DFT results

Ca2Cr2O5 (Pbam), +2% biaxial strain in the (001) plane by PBEsol (remark: not the ground state) => magnetic moment 0.66 μB per atom
HfW2NbO8 (P2/m) by PBEsol => density of states within about 0.4 eV of the Fermi level 0.448 states/eV per atom
4H-SiC (P63mc), +1% uniaxial strain along [0001] by GW (G0W0 from PBE) => calculated smallest direct gap 4.229 eV; vs experiment: unstrained SiC (3C, F-43m): smallest direct gap = 6.0 eV (298 K)
HgTe (F-43m), +1.6% uniaxial strain parallel to [001] by PBEsol => energy relative to the unstrained cell 0.568 meV/atom, uniaxial stress, positive in tension 0.356 GPa
InGa2AlO6 (Cm) by PBEsol => formation energy -2.10 eV per atom
InNi4Mn2Sb (R-3m), (0001) biaxial strain, ε = +0.5% by PBE => calculated band gap 0.00 eV
Ni (I4/mmm) by LDA (remark: doubtful) => density of states within about 0.4 eV of the Fermi level 2.191 states/eV per atom
MoWS2Te2 (P3m1), biaxially strained by +4.5% in the (0001) plane, cell otherwise fixed by GLLB-SC => calculated band gap 0.21 eV